LiCrS2 (P-3m1), at 600 K; r2SCAN; wavenumber below which modes carry 50% of the heat in a polycrystal with 100 nm grains 135 cm-1; wavenumber below which modes carry 90% of the heat in a polycrystal with 100 nm grains 220 cm-1
BaPdV2O8 (P-3), at 300 K; r2SCAN; wavenumber below which modes carry 50% of the heat in a polycrystal with 100 nm grains 79 cm-1; wavenumber below which modes carry 90% of the heat in a polycrystal with 100 nm grains 419 cm-1
Li3Al(BO3)2 (P-1), at 600 K; r2SCAN; wavenumber below which modes carry 50% of the heat in a polycrystal with 100 nm grains 87 cm-1; wavenumber below which modes carry 90% of the heat in a polycrystal with 100 nm grains 432 cm-1
X1-holmium monosilicate, at 600 K; r2SCAN; wavenumber below which modes carry 50% of the heat in a polycrystal with 100 nm grains 66 cm-1; wavenumber below which modes carry 90% of the heat in a polycrystal with 100 nm grains 415 cm-1
Ca2ZrTiO6 (P21/c), at 600 K; r2SCAN; wavenumber below which modes carry 50% of the heat in a polycrystal with 100 nm grains 98 cm-1; wavenumber below which modes carry 90% of the heat in a polycrystal with 100 nm grains 318 cm-1
BiFeSbO6 (P-3), at 300 K; r2SCAN+U; wavenumber below which modes carry 50% of the heat in a polycrystal with 100 nm grains 64 cm-1; wavenumber below which modes carry 90% of the heat in a polycrystal with 100 nm grains 234 cm-1
Cu2InGaO4 (P-3m1), at 300 K; r2SCAN; wavenumber below which modes carry 50% of the heat in a polycrystal with 100 nm grains 97 cm-1; wavenumber below which modes carry 90% of the heat in a polycrystal with 100 nm grains 218 cm-1
BiCuSe2 (Pnma), at 300 K; r2SCAN+rVV10; wavenumber below which modes carry 50% of the heat in a polycrystal with 100 nm grains 30 cm-1; wavenumber below which modes carry 90% of the heat in a polycrystal with 100 nm grains 66 cm-1
CuInSiS4 (I-4), at 300 K; r2SCAN; wavenumber below which modes carry 50% of the heat in a polycrystal with 100 nm grains 50 cm-1; wavenumber below which modes carry 90% of the heat in a polycrystal with 100 nm grains 70 cm-1
InGaSeS (P-3m1), at 300 K; r2SCAN+rVV10; wavenumber below which modes carry 50% of the heat in a polycrystal with 100 nm grains 66 cm-1; wavenumber below which modes carry 90% of the heat in a polycrystal with 100 nm grains 105 cm-1
antimony telluroiodide (C2/m), at 300 K; r2SCAN+rVV10; wavenumber below which modes carry 50% of the heat in a polycrystal with 100 nm grains 36 cm-1; wavenumber below which modes carry 90% of the heat in a polycrystal with 100 nm grains 125 cm-1
ilmenite-type TlSbO3, at 300 K; r2SCAN+rVV10; wavenumber below which modes carry 50% of the heat in a polycrystal with 100 nm grains 120 cm-1; wavenumber below which modes carry 90% of the heat in a polycrystal with 100 nm grains 303 cm-1